Simulation summary

Crystal  Symmetry  Case  measured  Theory  Remark  Result
MnIr5Sn6  P-31m  middle pair  -  DFT (LDA)  -  density of states within about 0.4 eV of the Fermi level 0.520 states/eV per atom; spin polarisation near the Fermi level -11.44 %; net spin moment of the cell 6.037 μB; largest spin moment on one atom 3.125 μB
Cu3Ni(110) surface  P4/mmm  8.8 Å film  -  mBEEF  -  work function 4.70 eV
CaPdY2  P4/mmm  -  -  DFT-r2SCAN  -  volume 29.6 Å³/atom
At2Cd  R-3m  freestanding sheet, 4 layers  -  r2SCAN+D3(BJ)  -  hole mass (harmonic mean over directions) 0.539 m_e
Hf2InPd3  P-3m1  Cd_In defect, 1 in 6  -  PET-OMAD-S (machine-learned potential)  -  substitution energy 0.24 eV
BaLaMnNbO6  P1  neutral O vacancy (site 1 of 6), 30-atom cell  -  DD-RSH-CAM  not the ground state  computed widest gap near the Fermi level 1.849 eV; computed gap between filled and empty levels 1.849 eV; net spin moment of the cell 13 μB; largest spin moment on one atom 4.476 μB
N6YZr5  C2/m  -  -  MS-PBEl  -  density of states within about 0.4 eV of the Fermi level 0.286 states/eV per atom
Ga2Pt3Sr  P6/mmm  Sr_Ga^{0} defect, 36-atom cell, from the pure elements  -  r2SCAN+SOC  -  defect formation energy 2.91 eV
C2VZr3  P6_3/mmc  Zr_i^{0} defect, 36-atom cell  -  HISS  not the ground state  density of states within about 0.4 eV of the Fermi level 0.343 states/eV per atom; spin polarisation near the Fermi level -22.27 %; net spin moment of the cell 15.36 μB; largest spin moment on one atom 2.637 μB
ZrSSe  Pmn21  neutral S vacancy (site 2 of 2), 24-atom cell, from the pure elements  -  DFT (LDA)  doubtful: it includes the strain energy of another functional's geometry  defect formation energy 3.92 eV
Ag4Al7(001) surface  C2/m  19.7 Å film  -  DFT-HSE06  -  computed band gap 0.00 eV
FeAuSb4  P2/m  (110) surface, 9.4 Å film  -  DFT-PBEsol  -  surface energy 0.66 J/m2
BrCl6Cs2Cu(100) surface  I4/mmm  11.2 Å film  -  DFT-HSE06  -  electron affinity 5.86 eV
AsCsK2O4(100) surface  I-42m  6.4 Å film  -  DFT-r2SCAN  -  electron affinity 0.62 eV
double perovskite La2NiO6Ru(010) surface  -  11.3 Å film  -  DFT-r2SCAN  -  ionization energy 4.50 eV
In6TeS2Se3  Cm  sheet, 2 layers  -  SG4  -  computed band gap 1.09 eV
TiNi (titanium nickelide)  Cmcm  -  TiNi (phase not stated): band gap = 0 eV (metallic, no gap)  HSEsol  -  computed band gap 0.00 eV
Na2MnSiO4  Pc  neutral O vacancy (site 2 of 4), 32-atom cell, from the pure elements  -  DFT-r2SCAN  -  defect formation energy 5.70 eV
YRuPdSi2  I-4m2  -  -  DFT-PBEsol  -  density of states within about 0.4 eV of the Fermi level 0.441 states/eV per atom
Al2Te5  C2/m  sheet, 1 layer  -  DFT (LDA)  -  electron affinity 3.87 eV
Pb3Th  -  (111) slab, about 11 Å thick, with Bi for the outermost Pb  -  DFT-PBEsol  -  work function 3.98 eV
Fe7Ni  P4/mmm  -  -  vdW-DF2  -  volume 12.3 Å³/atom
BiRhSr(100) surface  P2_1/m  10.9 Å film  -  r2SCAN+SOC  -  density of states within about 0.2 eV of the Fermi level 0.447 states/eV per atom
Co4CuNb  F-43m  V_Cu^{0} defect, 24-atom cell, from the pure elements  -  DFT-PBEsol  -  defect formation energy 2.12 eV